Calculated properties

r2SCAN with HSE06 band edges + a polaron self-interaction correction run on ferroelectric orthorhombic ZrO2, In_Zr, in the growth that favours it most, with chemical potentials relative to the elements of -2.98 eV for In and -8.99 eV for Zr (remark: not checked against measurements) finished: formation energy at the VBM for charge state 0 = 2.02 eV
r2SCAN with HSE06 band edges run on β-Si3N4, Sn_Si, in the growth that favours it most, with chemical potentials relative to the elements of 0 eV for Sn and -1.6 eV for Si (remark: not converged with the cell's size; not checked against measurements) finished: formation energy at the VBM for charge state 0 = 2.85 eV, formation energy at the VBM for charge state -1 = 8.01 eV, formation energy at the VBM for charge state -2 = 11.36 eV, ΔH_f (E_F = E_VBM + E_g/2) = 2.85 eV
HSE run on 3C-SiC (space group F-43m), Ti_i, with the pure elements as reservoirs (remark: a lower state may be missing; a hybrid suits this metal reservoir poorly; not checked against measurements) finished: formation energy at the VBM for charge state 0 = 7.09 eV
r2SCAN with HSE06 band edges run on HfO2 (space group P42/nmc), interstitial Ta, in the growth that favours it most, with chemical potentials relative to the elements of 0 eV for Ta (remark: a lower state may be missing; an unsure finite-size correction; not checked against measurements) finished: formation energy at the VBM for charge state +4 = -10.67 eV